r²SCAN predicts that an O atom (bonded to 2 In and 2 Zn; 2.96 Å from the defect) at an O vacancy (charge +2; the missing O was bonded to 2 In, 1 Ga and 1 Zn; nearest metals In at 2.3 Å, Zn at 2.4 Å, In at 2.4 Å, Ga at 2.7 Å and Zn at 3.2 Å) in a-InGaZnO4 obtained at a quenching rate of 3 K ps⁻¹ (remark: not checked against measurements; a learned potential made the glass; without the cell's charged background, about 0.2 eV higher per unit of positive charge; with the core hole its sign may differ) has an O 1s XPS binding energy shift (initial-state approximation) referenced to the mean of all O sites in the defect-free film of 0.87 eV and an O 1s binding energy shift in the initial-state approximation, relative to the same atom without the defect of 0.54 eV.